r²SCAN+rVV10 predicts that Al2WSiON4 [P3m1] has a lattice thermal conductivity in r2SCAN with dispersion forces at 300 K in the best direction of 72.0 W/(m K).